DFT results

Formula  System  Functional  Remark  Result
V_N with H added near the fully strained Al0.25Ga0.75N/GaN(0001) interface  1.6 Å into the Al0.25Ga0.75N from interface 2, the N face, (000-1), of GaN against Al0.25Ga0.75N  DFT-r2SCAN  one site in one model; not checked against measurements  dissociation energy for release of a free H atom, defect charge q = +1 in both initial and final states 1.52 eV; dissociation energy for release of a free H atom, defect charge q = 0 in both initial and final states 2.51 eV; H binding energy E_b (free-atom reference, positive if bound, E_F at the GaN CBM) 2.41 eV
defect complex of W_Zn and H near the interface of amorphous Al2O3 on amorphous InGaZn4O7  z = 0.0 Å into amorphous Al2O3, with z = 0 at interface 1  DFT-r2SCAN  one site in one model; the passivant doesn't stay bonded at the defect; its depth differs with its charge; not checked against measurements  dissociation energy for release of a free H atom, defect charge q = +4 in both initial and final states 2.58 eV; dissociation energy for release of a free H atom, defect charge q = +3 in both initial and final states 2.29 eV; E_bind of H (isolated-atom reference, positive = stable against loss of the atom), E_F at the amorphous InGaZn4O7 VBM 3.72 eV; energy released on binding a free H atom, with the Fermi level at mid-gap of amorphous InGaZn4O7 3.06 eV; E_bind of H (isolated-atom reference, positive = stable against loss of the atom), E_F at the amorphous InGaZn4O7 CBM 2.30 eV